Computed values

r²SCAN run on trigonal Zr2S [P-3m1, No. 164], Se at the S position, 1 in 9 finished: mean density of states in a window of roughly ±0.4 eV centred on E_F = 0.426 states/eV per atom
LDA run on tetragonal RuTi2Si2 [P4/mbm, No. 127] finished: mean density of states in a window of roughly ±0.2 eV centred on E_F = 0.633 states/eV per atom
r²SCAN run on Zr4ZnO2 [P21/m] finished: lattice parameter a = 3.476 angstrom, unit-cell parameter b = 11.26 angstrom, lattice parameter c = 5.793 angstrom
rev-vdW-DF2 run on Ga2TeSe [P2/m] finished: formation energy from the elements = -0.43 eV per atom